First-principles data

According to r2SCAN, D1a WNi4 (uniaxially strained by +2.4% along [110]) has a unit-cell edge length c of 3.471 Å, a theoretical density of 12.12 g/cm3, a mean nearest-neighbour distance of 2.492 Å, a minimum first-shell distance around Ni of 2.489 Å, a maximum first-shell bond length around nickel of 2.599 Å and a ⟨ε⊥⟩ of -0.794 %. When unstrained WNi4 (β, D1a MoNi4-type, I4/m) is measured, a = 5.73, c = 3.533 Å.
According to PBEsol, MnCu4Al5 (P4/mmm) (biaxial ε∥ = -0.75%, (100) plane) has a unit-cell edge length c of 14.37 Å, a theoretical density of 5.820 g/cm3, a mean nearest-neighbour distance of 2.525 Å, a minimum first-shell distance around Cu of 2.537 Å, a maximum first-shell bond length around copper of 2.995 Å and an out-of-plane strain normal to (100) of 0.945 %.
At the r2SCAN+D3(BJ) level, ZrTe2 (P63mc) (uniaxially strained by +1.2% along [11-20]) shows a unit-cell edge length c of 13.69 Å, a theoretical density of 6.048 g/cm3, a mean nearest-neighbour distance of 2.900 Å and a ⟨ε⊥⟩ of -0.265 %. In the lab, unstrained ZrTe2 (P-3m1) shows a density of 6.38 g/cm³.
According to r2SCAN, Sr2Pt4Si3 (I-4m2) (-3% biaxial strain in the (100) plane) has a unit-cell edge length c of 19.50 Å, a theoretical density of 10.09 g/cm3, a mean nearest-neighbour distance of 2.554 Å, a minimum first-shell distance around Si of 2.334 Å, a maximum first-shell bond length around silicon of 2.621 Å and an out-of-plane strain normal to (100) of 3.632 %.
According to HSE06, Ru2Ge3 (R-3c) (biaxial ε∥ = -0.5%, (10-10) plane) has a unit-cell edge length c of 18.69 Å, a theoretical density of 8.387 g/cm3, a mean nearest-neighbour distance of 2.390 Å, a minimum first-shell distance around Ge of 2.389 Å, a maximum first-shell bond length around germanium of 2.504 Å and an out-of-plane strain normal to (10-10) of 0.462 %. Experimentally, unstrained Ru2Ge3 (orthorhombic, Pbcn) has a density of 9.23 g/cm³.
At the r2SCAN level, Na2MoF6 (P-31m) (biaxial ε∥ = +0.75%, (10-10) plane) shows a unit-cell edge length c of 4.715 Å, a theoretical density of 3.538 g/cm3, a mean nearest-neighbour distance of 2.035 Å, a minimum first-shell distance around Na of 2.262 Å, a maximum first-shell bond length around sodium of 2.274 Å and an out-of-plane strain normal to (10-10) of -1.065 %.
According to r2SCAN, Ta5Mn4Ir (P4/mmm) (remark: doubtful: two programs disagree under PBEsol) has a unit-cell edge length c of 15.72 Å.
According to rVV10, NpO2F2 (R-3m) (uniaxially strained by +3% along [11-20]) has a unit-cell edge length c of 14.79 Å, a theoretical density of 6.552 g/cm3, a mean nearest-neighbour distance of 2.028 Å, a minimum first-shell distance around O of 1.773 Å, a maximum first-shell bond length around oxygen of 1.773 Å and a ⟨ε⊥⟩ of -0.949 %. Experiment gives unstrained NpO2F2 (R-3m) a density of 6.41 g/cm³ (calculated from X-ray cell, X-ray diffraction). Experiment gives unstrained NpO2F2 (hexagonal, R-3m) a = 4.17, c = 15.77 Å.
At the PBEsol level, Mn4GaGe3 (R3) (biaxial ε∥ = +1.2%, (10-10) plane) shows a unit-cell edge length c of 8.315 Å, a theoretical density of 8.124 g/cm3, a mean nearest-neighbour distance of 2.391 Å, a minimum first-shell distance around Ge of 2.360 Å, a maximum first-shell bond length around germanium of 2.960 Å and an out-of-plane strain normal to (10-10) of -0.966 %.
At the r2SCAN level, SiO2 (I41/amd) (uniaxially strained by +0.5% along [100]) shows a unit-cell edge length c of 42.01 Å, a theoretical density of 1.665 g/cm3, a mean nearest-neighbour distance of 1.612 Å, a minimum first-shell distance around O of 1.605 Å, a maximum first-shell bond length around oxygen of 1.623 Å and a ⟨ε⊥⟩ of -0.149 %. In experiments on unstrained SiO2 (amorphous, quartz glass), the density is 2210 kg/m³ (293 K).
According to r2SCAN, Zr3Mo2C2N3 (R3m) (at 5 GPa) (remark: doubtful) has a unit-cell edge length c of 37.98 Å.
According to HSE06+D3, SeO2 (Pmc21) (-2% biaxial strain in the (010) plane) (remark: doubtful: two programs disagree under rev-vdW-DF2) has a unit-cell edge length c of 7.647 Å.
At the PBEsol level, ErAgTe2 (P-421m) (at 1 GPa) (remark: doubtful) shows a unit-cell edge length c of 4.682 Å.
According to PBEsol, rhombohedral KNbO3 (biaxial ε∥ = +2%, (10-10) plane) has a unit-cell edge length c of 7.085 Å, a theoretical density of 4.537 g/cm3, a mean nearest-neighbour distance of 2.064 Å, a minimum first-shell distance around O of 1.873 Å, a maximum first-shell bond length around oxygen of 2.221 Å and an out-of-plane strain normal to (10-10) of -1.262 %. When unstrained KNbO3 (Amm2) is measured, the density is 4630 kg/m³, or 4.63 g/cm³ (single crystal).
At the r2SCAN level, Nb5W4Co (P4/mmm) (biaxial ε∥ = -1.5%, (100) plane) (remark: not the ground state; doubtful) shows a unit-cell edge length c of 15.62 Å, a theoretical density of 13.00 g/cm3, a mean nearest-neighbour distance of 2.745 Å, a minimum first-shell distance around W of 2.750 Å, a maximum first-shell bond length around tungsten of 3.257 Å and an out-of-plane strain normal to (100) of 1.476 %.
At the r2SCAN+D3(BJ) level, trigonal Se (P3121) (uniaxially strained by +4.5% along [11-20]) shows a unit-cell edge length c of 4.995 Å, a theoretical density of 4.771 g/cm3, a mean nearest-neighbour distance of 2.379 Å, a minimum first-shell distance around Se of 2.379 Å, a maximum first-shell bond length around selenium of 2.381 Å and a ⟨ε⊥⟩ of -1.319 %. Experimentally, unstrained Se (gray (metallic), hexagonal, P3121) has a density of 4.81 g/cm³ (293 K). Experimentally, unstrained Se (hexagonal (gray, γ), P3121) has a = 4.35, c = 4.96 Å (291 K).